Calculated properties

Cl at the (11-24)[1-100] symmetric tilt grain boundary in hcp Ru, substituting for Ru 1.2 Å from the boundary plane, one solute atom per 0.65 nm²; r2SCAN (remark: this method missed its lab check); E$_{seg}$ relative to a substitutional site in bulk Ru (negative if bound) -1.89 eV
Ge at the coincidence interface of Ru(0001) with Ta-terminated WC-type TaN(0001), substituting on the most compressed Ru site, one solute atom per 1.01 nm², matched at 16:13 surface cells, rotated by 13.9°, TaN strained by 2.2% and 2.2%; r2SCAN (remark: not checked against measurements; an idealized interface, with no sites tried inside the TaN); E$_{seg}$ relative to a substitutional site in bulk Ru (negative if bound) -0.05 eV
F at the Ru/TiN coincidence phase boundary, (0001) plane of Ru against the N-terminated (111) plane of TiN, Ru replaced by a solute atom 0.6 Å from the interface, coverage one solute per 1.01 nm², 16 and 13 surface cells matched, relative rotation 13.9°, TiN strained 0.3% and 0.3%; r2SCAN (remark: not checked against measurements; an idealized interface, with no sites tried inside the TiN); E$_{seg}$ relative to a substitutional site in bulk Ru (negative if bound) -2.03 eV
manganese at the coincidence interface joining Ru(0001) to bcc Ta(110), 1 solute per 0.76 nm², 6:5 surface unit cell match, twist angle 19.5°, Ta strain 0.2% and -1.8%; PBEsol (remark: not checked against measurements; an idealized interface, with no sites tried inside the Ta); ΔE$_{seg}$ for the most stable segregation site, bulk Ru substitutional reference (negative = attractive) -0.07 eV